First-principles data

compound	system	functional	remark	result
a free-standing (111) film of 5 cation layers cut from polar orthorhombic (Pca21) HfO2	polar axis c, with 1 × (O replaced by 2 Cl) on each face per 45 Å² cell	r2SCAN+rVV10	not checked against measurements	mean bond length of Cl bound to 1 cation (at the polarization's negative face) 2.37 Å; mean Bader charge of Cl bound to 1 cation (at the polarization's negative face) -0.63 e; mean bond distance from Cl to its 3 nearest-neighbor cations at the surface the polarization points away from 2.81 Å; average Bader charge of Cl bonded to 3 cations at the negative polar face -0.69 e; mean bond distance from O to its 3 nearest-neighbor cations at the surface the polarization points away from 2.14 Å; average Bader charge of O bonded to 3 cations at the negative polar face -1.31 e
unsupported (001) nanosheet comprising 6 cationic layers of m-Hf0.5Zr0.5O2 (P21/c)	Hf and Zr in alternate planes, with 2 HCl taken up on each face per 27 Å² cell	r2SCAN+rVV10	not checked against measurements; sensitive to the arrangement of H	mean bond length of Cl bound to 1 cation (at the face with the higher vacuum level) 2.55 Å; mean Bader charge of Cl bound to 1 cation (at the face with the higher vacuum level) -0.68 e; mean cation–Cl bond length for 2-coordinate Cl on the higher-vacuum-level side 2.62 Å; mean net atomic charge from Bader analysis for chlorine bonded to 2 cations at the surface with the higher vacuum energy level -0.66 e; mean cation–O bond length for 3-coordinate O on the higher-vacuum-level side 2.07 Å; mean net atomic charge from Bader analysis for oxygen bonded to 3 cations at the surface with the higher vacuum energy level -1.29 e
unsupported (011) nanosheet comprising 8 cationic layers of m-ZrO2 (P21/c)	with 3 HCl taken up on each face per 38 Å² cell	r2SCAN+rVV10	not checked against measurements	mean cation–chlorine bond length for 1-fold coordinated surface chlorine 2.52 Å; average Bader charge of surface Cl bonded to 1 cation -0.67 e; mean bond distance from surface Cl to its 2 nearest-neighbor cations 2.54 Å; mean Bader charge of 2-coordinate chlorine at the surface -0.66 e; mean bond distance from surface O to its 3 nearest-neighbor cations 2.10 Å; mean Bader charge of 3-coordinate oxygen at the surface -1.30 e